{"formula": "SrTe", "sg": "P63/mmc", "case": "at 3 GPa", "xc": "PET-MAD-S 1.6 (machine-learned potential)", "remark": "without LO-TO splitting", "highest phonon wavenumber at q = 0 (without LO–TO splitting) [cm⁻¹]": 177}